First-principles data

[r2SCAN+rVV10] TiNbCo6 (P4/mmm, no. 123) (remark: doubtful): electronic DOS in a window of about ±0.2 eV centered on the Fermi energy = 0.745 states/eV per atom, spin polarization ratio near the Fermi energy = -60.11 %, max. atomic spin moment ms = 1.600 μ_B
[PET-MAD-S 1.6 (machine-learned potential)] Zr6Ti4MgAg (I4/mmm, no. 139) (remark: doubtful: it relaxed to a cell whose proportions differ from the given one's by over 8%; without LO-TO splitting): ω_max(Γ) = 261 cm⁻¹
[HISS] MgTaRh2 (I4/mmm, no. 139): calculated bandgap = 0.0 eV
[DFT (PBEsol)] Rb2CsTcO4 (I-4, no. 82): enthalpy of formation = -1.6 eV/atom
[DFT (PBEsol)] Al2BP3 (P3m1, no. 156), under an applied pressure of 6 GPa: average volume per atom = 17 Å^3/atom
[PET-OMat-S (machine-learned potential)] SrBaNI (P-6m2): Hill shear modulus = 20.16 GPa, VRH Young's modulus = 51.23 GPa, C11 = 64.60 GPa, C12 = 26.46 GPa, C13 = 20.05 GPa, C33 = 72.36 GPa
[DFT (PBEsol)] Mg3Rh3In (R-3m, no. 166): K0 = 114 GPa
[hybrid DFT (HSE06)] Li2ScBS4 (I-4), on the lattice of Li2AlBS4: calculated bandgap = 3.5 eV
[hybrid DFT (HSE06)] CdAg (I41/amd, no. 141): calculated bandgap = 0.0 eV; vs experiment: CdAg (Pm-3m): band gap 0 eV (metallic, no gap)
[hybrid DFT (HSE06)] Ge2C3 (R3m): calculated direct band gap = 0.620 eV
[G0W0+BSE] TlInSeBr6 (I-4, no. 82): refractive index at λ = 589 nm from the Bethe–Salpeter equation = 2.534
[DFT (r2SCAN)] Sr2LaAgF8 (I4/mmm, no. 139): total (electronic + ionic) dielectric constant = 8
[hybrid DFT (HSE06)] Ba3Lu2O7 (I4/mmm), at 3 GPa: electronic DOS in a window of about ±0.4 eV centered on the Fermi energy = 0.610 states/eV per atom
[PBEsol on HSE06 bands+SOC] NbPtGa (F-43m): isotropic average of the electron mobility at T = 300 K = 1402 cm²/(V s), p-type carrier mobility at 300 K (orientational average) = 967.6 cm²/(V s)
[DFT (r2SCAN)] ZnIn2 (I4/mcm, no. 140): electronic DOS in a window of about ±0.2 eV centered on the Fermi energy = 0.353 states/eV per atom
[hybrid DFT (HSE06)] YCd2AsO6 (R3, no. 146): calculated bandgap = 3.5 eV